Computed values

[HSE] Ba2CrS4 in Pnma: calculated Eg (direct) = 1.87 eV, ρ = 4.03 g/cc, energy above the lowest-energy combination of other phases = 114 meV atom⁻¹
[r²SCAN] LiBe2AlO4 in R-3m: ρ = 3.22 g/cc, energy above the lowest-energy combination of other phases = 35 meV atom⁻¹, cohesion energy = 5.95 eV per atom
[r2SCAN+U+rVV10] VI3 in P63/mcm: bulk modulus K = 13 GPa
[r²SCAN] BaZn4O5 in Pca21: ρ = 5.88 g/cc, energy above the lowest-energy combination of other phases = 64 meV atom⁻¹, cohesion energy = 4.04 eV per atom